Simulation summary

tetragonal ordered Mg0.5Cd0.5SnAs2 (space group I-4, #82) / PET-OMat-S+D3(BJ) (machine-learned potential) / mean atomic volume: 27.9 A^3/atom